Simulation summary

Ga3P2Sb (space group P3m1), Zn substituting for Ga (next to 4 P), 8.33% Zn / PBEsol / density of states within about 0.4 eV of the Fermi level: 0.087 states/eV per atom
rhombohedral CoCuSi4 (space group R-3m) / vdW-DF-C09 / density of states within about 0.4 eV of the Fermi level: 0.293 states/eV per atom
tetragonal AsSiTa (space group P4/nmm), Al atom occupying a Si lattice site (Al_{Si}), sublattice concentration 1/8 / AM05 / density of states within about 0.4 eV of the Fermi level: 0.239 states/eV per atom
monoclinic AuIn5Ni2Pd2 (space group Pm), Mg atom occupying an In lattice site (Mg_{In}) (next to 1 Au, 5 In, 3 Ni and 2 Pd), 10% Mg-doped / PBEsol / density of states within about 0.4 eV of the Fermi level: 0.446 states/eV per atom